Computed values

## hexagonal RbAuS (space group P-6m2)
DFT-r2SCAN results
density of states within about 0.2 eV of the Fermi level: 0.059 states/eV per atom

## cubic CaLi2In (space group Fm-3m)
DFT-r2SCAN results
density of states within about 0.2 eV of the Fermi level: 0.610 states/eV per atom
mean Fermi velocity: 4.434 10⁵ m/s
Drude plasma energy (mean over directions): 4.216 eV
resistivity times mean free path, ρλ (mean over directions): 14.30 10⁻¹⁶ Ω m²

## tetragonal Mg6AuGa (space group I4/mmm)
optB86b-vdW results
density of states within about 0.2 eV of the Fermi level: 0.342 states/eV per atom

## cubic Ta3Rh (space group Pm-3n)
DFT (LDA) results
density of states within about 0.2 eV of the Fermi level: 0.520 states/eV per atom

## PdAgAl2 (space group P4/mmm)
DFT (LDA) results
density of states within about 0.2 eV of the Fermi level: 0.221 states/eV per atom
mean Fermi velocity: 11.38 10⁵ m/s

## rhombohedral Al5N2P2Sb (space group R3m), uniaxially strained by +1.5% along [11-20]
DFT-PBEsol results
remark: doubtful
density of states within about 0.2 eV of the Fermi level: 0.198 states/eV per atom

## trigonal Ti3VC2Sn2 (space group P3m1)
DFT-r2SCAN results
density of states within about 0.2 eV of the Fermi level: 0.548 states/eV per atom

## ScZrAu6 (space group P4/mmm)
r²SCAN+SOC results
density of states within about 0.2 eV of the Fermi level: 0.810 states/eV per atom

## fluorite-type PtGa2, uniaxially strained by +2% along [001]
TPSS results
density of states within about 0.2 eV of the Fermi level: 0.387 states/eV per atom
mean Fermi velocity: 10.39 10⁵ m/s
energy relative to the unstrained cell: 0.734 meV/atom
uniaxial stress, positive in tension: 0.635 GPa

## orthorhombic HfTaNi4Si4 (space group Cmmm), under an applied pressure of 20 GPa
DFT-r2SCAN results
density of states within about 0.2 eV of the Fermi level: 0.496 states/eV per atom

## Ti2TaMo3 (space group P2/m)
DFT (LDA) results
density of states within about 0.2 eV of the Fermi level: 1.141 states/eV per atom

## TaW5Ti2 (space group I4/mmm)
DFT-HSE06 results
density of states within about 0.2 eV of the Fermi level: 0.923 states/eV per atom

## cubic Cu (copper) (space group Fm-3m)
DFT-PBEsol results
density of states within about 0.2 eV of the Fermi level: 0.298 states/eV per atom
mean Fermi velocity: 10.87 10⁵ m/s
Drude plasma energy (mean over directions): 9.086 eV
resistivity times mean free path, ρλ (mean over directions): 6.515 10⁻¹⁶ Ω m²
experimental value: plasma energy = 8.76 eV (Drude fit to optical data)

## tetragonal V2Ir3Sn (space group P4/mmm)
DFT-r2SCAN results
density of states within about 0.2 eV of the Fermi level: 0.845 states/eV per atom

## γ-indium sulphide (space group P-3m1), lattice fixed to that of Y2S3
DFT (LDA) results
remark: doubtful
density of states within about 0.2 eV of the Fermi level: 0.394 states/eV per atom

## cubic IrPdCuGa (space group F-43m)
DFT (LDA) results
density of states within about 0.2 eV of the Fermi level: 0.340 states/eV per atom
mean Fermi velocity: 5.786 10⁵ m/s

## TaAg (space group P4/mmm)
DFT-PBEsol results
density of states within about 0.2 eV of the Fermi level: 0.914 states/eV per atom
mean Fermi velocity: 5.536 10⁵ m/s
Drude plasma energy (mean over directions): 7.306 eV
Drude plasma energy (in the basal plane): 8.139 eV
Drude plasma energy (along c): 5.259 eV
resistivity times mean free path, ρλ (mean over directions): 6.027 10⁻¹⁶ Ω m²

## trigonal Al4N2PAs (space group P3m1)
WC results
density of states within about 0.2 eV of the Fermi level: 0.064 states/eV per atom

## hexagonal Au3Ni (space group P6_3/mmc)
vdW-DF-cx results
density of states within about 0.2 eV of the Fermi level: 0.654 states/eV per atom

## tetragonal ZrWIr6 (space group P4/mmm), lattice fixed to that of TaWIr6
r²SCAN+rVV10 results
density of states within about 0.2 eV of the Fermi level: 0.333 states/eV per atom

## hexagonal Zr5In (space group P-62m)
DFT-PBEsol results
density of states within about 0.2 eV of the Fermi level: 0.851 states/eV per atom
shear modulus (Hill average): 46.26 GPa
Young's modulus (Hill average): 120.5 GPa
elastic constant C11: 163.2 GPa
elastic constant C12: 63.12 GPa
elastic constant C13: 72.32 GPa

## Y4InZn (space group P4/mmm), on the lattice of Y4AuZn
DFT-PBEsol results
density of states within about 0.2 eV of the Fermi level: 1.155 states/eV per atom

## δ-tungsten mononitride (space group P-6m2), +3.6% shear deformation between [1-100] and [11-20]
DFT-HSE06 results
density of states within about 0.2 eV of the Fermi level: 0.430 states/eV per atom
mean Fermi velocity: 8.361 10⁵ m/s
energy relative to the unstrained cell: 10.80 meV/atom
shear stress: 9.693 GPa

## CoB2 (space group P63/mmc), on the lattice of RuB2
DFT-PBEsol results
density of states within about 0.2 eV of the Fermi level: 0.684 states/eV per atom